First-principles data

Q: What does rVV10 give for TiSnSe2Te2 in P2/m?
A: The DOS near EF (about ±0.2 eV) is 0.530 states/eV per atom, the GH is 10.96 GPa, the Young's modulus (Voigt–Reuss–Hill average) is 29.76 GPa and the isotropic Poisson ratio (VRH) is 0.357.

Q: What does HSE06 give for a (110) slab of tetragonal Ni₄Zn intermetallic in I4/m (11.7 Å thick film) (remark: doubtful: the cells may be in different spin or electronic states, so their differences needn't come from the stated change)?
A: The DOS near EF (about ±0.2 eV) is 0.276 states/eV per atom, the DOS spin polarization near EF is -3.45 % and the maximum local spin moment is 0.976 μ_B.

Task: estimate the r²SCAN+rVV10 result for a sheet of IrCo3Te8 in C2/m (1 layer).
Answer: DOS near EF (about ±0.2 eV) 0.491 states/eV per atom

Q: What does r²SCAN give for a (11-20) slab of hexagonal CrRu₃ intermetallic in P-6m2 (6.7 Å thick film) (remark: doubtful)?
A: The DOS near EF (about ±0.2 eV) is 1.104 states/eV per atom.

Task: estimate the GGA-PBEsol result for a thin (110)-oriented layer of Fe₂PtAu intermetallic (≈8 Å thick, Au → Cu substitution at the outermost Au sites).
Answer: DOS near EF (about ±0.2 eV) 0.894 states/eV per atom, DOS spin polarization near EF -55.41 % and maximum local spin moment 2.996 μ_B

Q: What does r²SCAN give for a thin (001)-oriented layer of Fe₂Ir₅Ni₂ intermetallic (~11 Å thick, indexed on the ordered crystal's axes) (remark: not the ground state)?
A: The DOS near EF (about ±0.2 eV) is 1.009 states/eV per atom, the DOS spin polarization near EF is -8.66 % and the maximum local spin moment is 3.247 μ_B.

Q: What does LDA give for a (110) slab of orthorhombic Ag₂Cu₇ intermetallic in Immm (4.2 Å thick film) (remark: doubtful)?
A: The DOS near EF (about ±0.2 eV) is 0.324 states/eV per atom.

Task: estimate the LDA result for the rhombohedral titanium molybdenum carbide TiMoC(11-20) surface in R3m (6.0 Å thick film).
Answer: DOS near EF (about ±0.2 eV) 0.931 states/eV per atom